Computed values

corundum (Al<sub>2</sub>O<sub>3</sub>), Hg substitutional on Al (Hg<sub>Al</sub>), most favourable atomic arrangement for each defect charge by DD-r2SCAN (remark: not checked against measurements) → (-/0) defect level above the top of the valence band 2.73 eV, rate of change with pressure of E<sub>T</sub> − E<sub>V</sub> for the (0/-1) level 10 meV/GPa, linear pressure coefficient of E<sub>CBM</sub> − ε(0/-1) 40 meV/GPa
4H-SiC, Fe in an interstitial position (Fe<sub>i</sub>) by r2SCAN with HSE06 band edges (remark: a lower state may be missing; less sure for a partly filled d or f shell; the host's gap may be too narrow) → (2-/-) defect level above the top of the valence band 2.75 eV, (2-/-) defect level below the bottom of the conduction band 0.39 eV
an adatom of Li on free-standing monolayer 1T-SnS2 by r2SCAN+rVV10 + spin-orbit coupling (remark: depends on the cell's size; such values missed their lab check) → (-/0) defect level above the top of the valence band 2.21 eV, (-/0) defect level below the bottom of the conduction band -0.25 eV, defect level ε(0/-1) with respect to the vacuum level -4.91 eV
diamond-cubic Ge [Fd-3m], interstitial Si by DD-RSH-CAM (remark: an unsure finite-size correction; a charge may not be stable; a lower state may be missing; spin-orbit coupling matters here, and is left out; this method missed its lab check) → (0/2+) defect level above the top of the valence band 0.25 eV, (0/2+) defect level below the bottom of the conduction band 0.46 eV
zincblende InAs [F-43m], Ag substitutional on In (Ag<sub>In</sub>) by r2SCAN+rVV10 with HSE06 band edges (remark: spin-orbit coupling matters here, and is left out; less sure for a partly filled d or f shell; may be too deep; only probably shallow; this method missed its lab check) → (-/0) defect level above the top of the valence band 0.17 eV, (-/0) defect level below the bottom of the conduction band 0.26 eV
rutile SnO2 [P42/mnm], interstitial Au by DD-RSH-CAM + a hydrogenic model with r2SCAN's band mass (remark: a lower state may be missing; spin-orbit coupling matters here, and is left out; less sure for a partly filled d or f shell; the host's gap may be too wide; this method missed its lab check) → (0/+) defect level above the top of the valence band 4.12 eV, (0/+) defect level below the bottom of the conduction band 0.03 eV
monoclinic HfO<sub>2</sub> [P2<sub>1</sub>/c], Pd substitutional on Hf (Pd<sub>Hf</sub>) by r2SCAN with HSE06 band edges (remark: less sure for a partly filled d or f shell; the host's gap may be too narrow) → (3-/2-) defect level above the top of the valence band 4.32 eV, (3-/2-) defect level below the bottom of the conduction band 1.36 eV
interstitial O in amorphous In2O3, at a site where it rests at charge 0 as a peroxide ion, with O bonded to In at 2.13 Å, In at 2.21 Å, and O bonded to In at 2.18 Å, In at 2.28 Å by DFT-HSE06 (remark: a learned potential made the glass; not checked against measurements, and a related check on crystals missed; one site in one model) → (2-/0) defect level above the top of the valence band 1.68 eV
α-quartz SiO<sub>2</sub> [P3<sub>2</sub>21], H–F defect pair (H<sub>i</sub>–F<sub>i</sub>), most favourable atomic arrangement for each defect charge by DD-r2SCAN (remark: the pair may not be bound; not checked against measurements) → (2-/0) defect level above the top of the valence band 8.35 eV, rate of change with pressure of E<sub>T</sub> − E<sub>V</sub> for the (0/-2) level -18 meV/GPa, linear pressure coefficient of E<sub>CBM</sub> − ε(0/-2) 147 meV/GPa
cubic BAs [F-43m], Co on B's site, net spin 2 μB at charge 0 and 3 μB at charge -1 by HISS (remark: this method missed its lab check) → (-/0) defect level above the top of the valence band 0.35 eV, (-/0) defect level below the bottom of the conduction band 1.80 eV
rutile MgF<sub>2</sub> [P4<sub>2</sub>/mnm], Zr substitutional on Mg (Zr<sub>Mg</sub>) by DFT-HSE06 (remark: less sure for a partly filled d or f shell; the host's gap may be too narrow) → (+/2+) defect level above the top of the valence band 5.34 eV, (+/2+) defect level below the bottom of the conduction band 4.12 eV, (0/+) defect level above the top of the valence band 7.91 eV, (0/+) defect level below the bottom of the conduction band 1.55 eV
ZnTe [F-43m], interstitial Ti by DFT-HSE06 (remark: a lower state may be missing; spin-orbit coupling matters here, and is left out; less sure for a partly filled d or f shell; this method missed its lab check) → (+/2+) defect level above the top of the valence band 0.90 eV, (+/2+) defect level below the bottom of the conduction band 1.43 eV
free-standing h-BN monolayer with an Cu adatom by rev-vdW-DF2 (remark: such values missed their lab check) → (0/+) defect level above the top of the valence band 0.40 eV, defect level ε(+1/0) with respect to the vacuum level -5.57 eV, (-/0) defect level above the top of the valence band 3.49 eV, defect level ε(0/-1) with respect to the vacuum level -2.49 eV
vanadium on W's site beside O on Se's site in free-standing monolayer 2H-WSe2 by r2SCAN+rVV10 (remark: depends on the cell's size; the carrier is lower when delocalised; such values missed their lab check) → (0/+) defect level above the top of the valence band -0.32 eV, (0/+) defect level below the bottom of the conduction band 2.02 eV, defect level ε(+1/0) with respect to the vacuum level -5.66 eV
interstitial C inside the layer in free-standing monolayer 2H-WS2 by DFT-HSE06 (remark: the same atoms are lower as another defect; a charge between them is left out, and may be lower; an unsure charge correction; such values missed their lab check) → (2-/0) defect level above the top of the valence band 2.80 eV, (2-/0) defect level below the bottom of the conduction band -0.44 eV, defect level ε(0/-2) with respect to the vacuum level -3.32 eV
B-Nb2O5 [C2/c], interstitial P by r2SCAN with HSE06 band edges (remark: a lower state may be missing; an unsure finite-size correction; the host's gap is unsure; the carriers probably lie mostly on the host's atoms) → (4+/5+) defect level above the top of the valence band 3.13 eV, (4+/5+) defect level below the bottom of the conduction band 0.93 eV
hexagonal La2O3 [P-3m1], vacancy of La, net spin 1 μB at charge -2 and 0 μB at charge -3 by DFT-HSE06 (remark: one charge is never the lowest (negative U)) → (3-/2-) defect level above the top of the valence band 0.96 eV, (3-/2-) defect level below the bottom of the conduction band 4.28 eV
an adatom of F on free-standing monolayer arsenene (buckled honeycomb) by dielectric-dependent range-separated hybrid r2SCAN (remark: such values missed their lab check) → (-/0) defect level above the top of the valence band 1.75 eV, (-/0) defect level below the bottom of the conduction band 1.33 eV, defect level ε(0/-1) with respect to the vacuum level -4.54 eV
As<sub>2</sub>Se<sub>3</sub> [C2/m], Ru in an interstitial position (Ru<sub>i</sub>) by r2SCAN+rVV10 with HSE06 band edges (remark: a lower state may be missing; less sure for a partly filled d or f shell; this method missed its lab check) → (0/2+) defect level above the top of the valence band 0.52 eV, (0/2+) defect level below the bottom of the conduction band 0.54 eV
anatase TiO2 [I41/amd], interstitial F by DFT-HSE06 (remark: a lower state may be missing; the host's gap is unsure; the guest may have taken a host atom's site; this method missed its lab check) → (+/2+) defect level above the top of the valence band 1.02 eV, (+/2+) defect level below the bottom of the conduction band 2.66 eV, (-/+) defect level above the top of the valence band 2.48 eV, (-/+) defect level below the bottom of the conduction band 1.21 eV
B4 ZnO, vacancy–Al defect pair (V<sub>Zn</sub>–Al<sub>Zn</sub>), most favourable atomic arrangement for each defect charge by DD-r2SCAN (remark: its two charges lie on unlike sites or axes; not checked against measurements) → (0/+) defect level above the top of the valence band 0.89 eV, rate of change with pressure of E<sub>T</sub> − E<sub>V</sub> for the (+1/0) level -19 meV/GPa, linear pressure coefficient of E<sub>CBM</sub> − ε(+1/0) 35 meV/GPa
β-MoSi<sub>2</sub> [P6<sub>2</sub>22], Te substitutional on Si (Te<sub>Si</sub>) by r2SCAN with HSE06 band edges + a hydrogenic model with r2SCAN's band mass (remark: an unsure finite-size correction; this method missed its lab check) → (+/2+) defect level above the top of the valence band 0.53 eV, (+/2+) defect level below the bottom of the conduction band 0.01 eV, (0/+) defect level above the top of the valence band 0.54 eV, (0/+) defect level below the bottom of the conduction band 0.00 eV
molybdenite (MoS<sub>2</sub>) [P6<sub>3</sub>/mmc], Sb substitutional on S (Sb<sub>S</sub>) by r2SCAN+rVV10 with HSE06 band edges + a hydrogenic model with r2SCAN's band mass (remark: this method missed its lab check) → (-/0) defect level above the top of the valence band 0.09 eV, (-/0) defect level below the bottom of the conduction band 1.39 eV
YAG (Y<sub>3</sub>Al<sub>5</sub>O<sub>12</sub>) [Ia-3d], Ni substitutional on Al (Ni<sub>Al</sub>), lattice site of multiplicity 16 and Wyckoff letter a, bonded to 6 O, bond lengths averaging 1.92 Å by G₀W₀@r2SCAN + r2SCAN relaxation energies (remark: less sure for a partly filled d or f shell; the host's gap may be too narrow; not converged with the cell's size; not checked against measurements) → (0/+) defect level above the top of the valence band 2.44 eV